DFT results

an O vacancy with 2 N in place of 2 O beside it near the interface of amorphous SiO2 on amorphous InGaZnO4 (model 2), 0.5 Å into the amorphous InGaZnO4 from interface 1
functional: HISS
remark: one site in one model; includes a wider rearrangement of the stack; a lower structure may be missing; not checked against measurements
passivation reaction energy (negative if exothermic) exchanging atoms with N2 molecules and O2 molecules (Fermi level at mid-gap of amorphous InGaZnO4): 9.62 eV

O vacancy with 2 N in place of 2 O beside it near the interface of amorphous Al₂O₃ on amorphous InGaZnO₄, d_int = 6.4 Å (in a-InGaZnO₄, from interface #1)
functional: hybrid DFT (HSE06)
remark: one site in one model; the defect moves or rebonds away from this site; a lower structure may be missing; includes a wider rearrangement of the stack; an unsure charge correction; not checked against measurements
passivation reaction energy (negative if exothermic) exchanging atoms with N2 molecules and O2 molecules (Fermi level at mid-gap of amorphous InGaZnO4): 6.72 eV

O vacancy with 2 N in place of 2 O beside it near the interface of amorphous HfO₂ on amorphous In₂O₃, d_int = 2.4 Å (in a-In₂O₃, from interface #1)
functional: DFT (r2SCAN)
remark: one site in one model; a lower structure may be missing; not checked against measurements
passivation reaction energy (negative if exothermic) exchanging atoms with N2 molecules and O2 molecules (Fermi level at mid-gap of amorphous In2O3): 8.89 eV